DFT results

Compound  System  Functional  Remark  ∫(ρ↑ − ρ↓) dV over the atom's Voronoi cell [electrons]
ferroelectric orthorhombic hafnium oxide  La–La complex (La_Hf–La_Hf), charge -1, spin 1/2, about C1 symmetry, nucleus: Hf with 7 O at 2.10 to 2.15 Å, 2.13 Å from the atom with the most spin  PBEsol on HSE06 geometries  this charge is never the stable one; the defect's images may have set the spin's place; the electron may be partly the host's own  -0.005
4H-silicon carbide  Ge–B complex (Ge_Si–B_C), 4H polytype, charge 0, spin 1/2, on the hexagonal site of Si and the quasi-cubic site of C, about C1 symmetry, nucleus: Si with 3 C at 1.87 to 1.90 Å and 1 B at 1.98 Å, 1.98 Å from the atom with the most spin  DD-PBE0 on HSE06 geometries  -  0.082
m-zirconia  Tc-on-Zr substitution (Tc_Zr), charge +1, spin 1, about C1 symmetry, nucleus: Tc with 7 O at 1.92 to 2.17 Å, part of the defect and with the most spin  PBEsol on HSE06 geometries  -  1.446